{"compound": "PtTeS on PdS2", "method": "r2SCAN+rVV10 with HSE06 band edges", "conduction band lineup (PtTeS measured from PdS2) [eV]": -1.06}
{"compound": "1L-HfSSe/1L-MoSeTe", "method": "r2SCAN+rVV10 with HSE06 band edges", "remark": "unreliable, as it has next to no gap", "conduction band lineup (HfSSe measured from MoSeTe) [eV]": -1.28}
{"compound": "1L-BiBrTe/1L-HfNBr", "method": "r2SCAN+rVV10 with HSE06 band edges", "conduction band lineup (BiBrTe measured from HfNBr) [eV]": -0.470}
{"compound": "1L-MoTe2/1L-MoxW1−xSe2 (x = 0.5)", "method": "r2SCAN+rVV10 with HSE06 band edges", "conduction band lineup (MoTe2 measured from Mo0.5W0.5Se2) [eV]": -0.0526}
{"compound": "1L-CdI2/1L-MoO3", "method": "r2SCAN+rVV10 with HSE06 band edges", "remark": "unreliable, as it has next to no gap", "conduction band lineup (CdI2 measured from MoO3) [eV]": 2.64}
{"compound": "1L-ZrSeS/1L-MoxW1−xS2 (x = 0.25)", "method": "r2SCAN+rVV10 with HSE06 band edges", "conduction band lineup (ZrSeS measured from Mo0.25W0.75S2) [eV]": -0.921}
{"compound": "ZnPS3 on MoS2", "method": "r2SCAN+rVV10 with HSE06 band edges", "conduction band lineup (ZnPS3 measured from MoS2) [eV]": 0.797}
{"compound": "1L-ZrS2/1L-PdSe2", "method": "r2SCAN+rVV10 with HSE06 band edges", "conduction band lineup (ZrS2 measured from PdSe2) [eV]": -1.19}
{"compound": "1L-WSSe/1L-ZrSe2", "method": "r2SCAN+rVV10 with HSE06 band edges", "conduction band lineup (WSSe measured from ZrSe2) [eV]": 1.54}
{"compound": "1L-WSe2/1L-MoxW1−xTe2 (x = 0.5)", "method": "r2SCAN+rVV10 with HSE06 band edges", "conduction band lineup (WSe2 measured from Mo0.5W0.5Te2) [eV]": 0.152}
{"compound": "PtSTe on HfS2", "method": "r2SCAN+rVV10 with HSE06 band edges", "remark": "unreliable, as it has next to no gap", "conduction band lineup (PtSTe measured from HfS2) [eV]": 0.963}
{"compound": "1L-ZrSe2/1L-MoSeS", "method": "r2SCAN+rVV10 with HSE06 band edges", "conduction band lineup (ZrSe2 measured from MoSeS) [eV]": -0.547}
{"compound": "HfNCl on MgAl2S4", "method": "r2SCAN+rVV10 with HSE06 band edges", "conduction band lineup (HfNCl measured from MgAl2S4) [eV]": -1.19}
{"compound": "1L-HfS2/1L-MoxW1−xSe2 (x = 0.5)", "method": "r2SCAN+rVV10 with HSE06 band edges", "conduction band lineup (HfS2 measured from Mo0.5W0.5Se2) [eV]": -1.16}
{"compound": "1L-PtTeS/1L-MoxW1−xS2 (x = 0.25)", "method": "r2SCAN+rVV10 with HSE06 band edges", "conduction band lineup (PtTeS measured from Mo0.25W0.75S2) [eV]": -1.28}
{"compound": "SnSe2 on MgAl2S4", "method": "r2SCAN+rVV10 with HSE06 band edges", "conduction band lineup (SnSe2 measured from MgAl2S4) [eV]": -2.13}